| Crystal | Case | Method | Remark | Result |
|---|---|---|---|---|
| a-Al2O3 | interstitial nitrogen | DFT-HSE06 | this method missed its lab check; a learned potential made the glass | σ[ε_vert(+1→0) − E_VBM] over sites 0.52 eV; σ[ε_vert(0→-1) − E_VBM] over sites 0.31 eV; σ[ε_vert(-1→0) − E_VBM] over sites 0.80 eV; σ[ε_vert(-3→-2) − E_VBM] over sites 0.68 eV |
| amorphous tin indium zinc gallium oxide (In/(Sn+In+Zn+Ga) = 0.22, Zn/(Sn+In+Zn+Ga) = 0.11, Ga/(Sn+In+Zn+Ga) = 0.1) | - | r2SCAN+rVV10 | a learned potential made the glass; this method failed its lab check; its conductivities tend to be low | 600 K thermal conductivity by the Allen-Feldman (AF) method 0.937 W m⁻¹ K⁻¹ |
| amorphous Hf52Al32Zr16 oxide | - | r2SCAN+rVV10 | a learned potential made the glass | isochoric specific heat capacity from harmonic phonons at 500 K 0.427 J/(g K); isochoric specific heat capacity from harmonic phonons at 600 K 0.443 J/(g K) |
| amorphous Fe-B-C alloy (29 at.% B and 5 at.% C, balance Fe) | - | DFT-r2SCAN | a learned potential made the glass; this method failed its lab check | lattice component of the thermal conductivity at 300 K 0.87 W m⁻¹ K⁻¹ |